formula, symmetry, system, functional, remark, substitution energy E_sub [eV]
famatinite Cu3SbS4, #121, "As(Sb), substituted fraction x = 1/4", PET-OMat-S (machine-learned potential), -, 0.22
NaAlSi, #129, "Sn(Al), substituted fraction x = 1/8", TPSS, doubtful: it includes the strain energy of another functional's geometry, 0.84
CdZn3S3Se, #8, "Sb(Se), at a (001) biaxial strain of +1.6% (ordered structure's axes), site fraction 1/4", PBE, -, 2.29
Rb4Au7Sn2, R-3m, "K substituting for Rb (17-fold site), 1 in 8", PET-MAD-S 1.6 (machine-learned potential), -, 0.08
Pb2Sn2S3Se, #160, "P(S) (next to 6 Sn), substituted fraction x = 1/12", MACE-MPA-0 (machine-learned potential), -, 1.15
TiSnSe4, #10, "Sb(Sn), substituted fraction x = 1/4", PBE+D3(BJ), -, 0.30
Sn2GeSi, #156, "As(Si) (next to 4 Sn), substituted fraction x = 1/8", r2SCAN, -, 0.04
CdZn2O3, #156, "Ga(Cd) (site 2 of 2), substituted fraction x = 1/6", revPBE+D3(BJ), doubtful: it includes the strain energy of another functional's geometry, -2.35
In3Ga2AlN6, #156, "Cd(In) (site 3 of 3), substituted fraction x = 1/9", PBE+D2, doubtful: it includes the strain energy of another functional's geometry, 2.04
LuYO3, #156, "Ba(Lu), (0001)-oriented, in-plane biaxial strain of +1%, 1 of 6 sites doped", PBE, doubtful: it includes the strain energy of another functional's geometry, 5.68
rock salt SrO, #225, "P(O), substituted fraction x = 1/16", LDA, -, 7.14
WMoSeTe3, #156, "I(Te) (site 1 of 3), substituted fraction x = 1/12", MACE-MPA-0 (machine-learned potential), doubtful: it includes the strain energy of another functional's geometry, 0.73
Zr2CN, #166, "Se(N), substituted fraction x = 1/7", LDA, doubtful: it includes the strain energy of another functional's geometry, 4.34
NbWSe2Te2, #156, "I(Te) (next to 3 Nb), substituted fraction x = 1/8", PET-OMat-S (machine-learned potential), doubtful: it includes the strain energy of another functional's geometry, -0.24
KInTe2, #140, "Pb(In), substituted fraction x = 1/8", r2SCAN, doubtful: it includes the strain energy of another functional's geometry, 1.04
Hf8C5, R-3m, "Ti substituting for Hf (3-fold site), 1 in 16", PET-OMAD-S (machine-learned potential), -, 0.11
Mg3S2Se, #156, "Te(S) (site 2 of 2), substituted fraction x = 1/8", PET-OMat-S (machine-learned potential), -, 1.32
1T-CrTe2, #164, "Br(Te), substituted fraction x = 1/18", LDA, doubtful: it includes the strain energy of another functional's geometry, -1.04
Ti4AlGeC2, #187, "In(Ge), substituted fraction x = 1/4", LDA, -, 0.84
Ga2O3, Ia-3, "F substituting for O, 1 in 24", r²SCAN+rVV10, doubtful, 1.13
Cd4Mg2S3Se3, #164, "Br(S) (next to 6 Mg), substituted fraction x = 1/9", revTPSS, doubtful: it includes the strain energy of another functional's geometry, 0.11
Ni2B, I4/mcm, "Zn substituting for Ni, 1 in 16", MACE-MPA-0 (machine-learned potential), -, 0.66
TaWSi2C4, #156, "N(C) (next to 3 Si and 1 Ta), substituted fraction x = 1/16", PET-OMat-S (machine-learned potential), -, -1.55
Ni2ZrTiO6, #146, "Li(Ni) (site 1 of 2), substituted fraction x = 1/8", PBE, doubtful, -2.11
Cs2SnBr2I4, #139, "Cl(Br), substituted fraction x = 1/8", LDA, -, -0.13
NbSSe, -, "Te(Se) in a sheet, substituted fraction x = 1/12", MACE-MPA-0 (machine-learned potential), -, 0.45
Mo, -, "W(Mo), substituted fraction x = 1/32", PBE, doubtful, -0.01
marcasite RuP2, -, "Co(Ru), substituted fraction x = 1/8", PBEsol, doubtful: it includes the strain energy of another functional's geometry, 0.54
ZnS, #8, "I(S) (site 4 of 5), substituted fraction x = 1/15", PET-OMat-S (machine-learned potential), -, 1.74
ZrSSe, #1, "Al(Zr) (next to 3 S and 3 Se), substituted fraction x = 1/12", MACE-MPA-0 (machine-learned potential), doubtful: it includes the strain energy of another functional's geometry, 2.76
In2AlN3, #156, "Ge(Al), substituted fraction x = 1/4", PBE, doubtful: it includes the strain energy of another functional's geometry, 2.75
NbMoAs2, #164, "Ge(As) (site 2 of 2), substituted fraction x = 1/16", r2SCAN, -, 0.51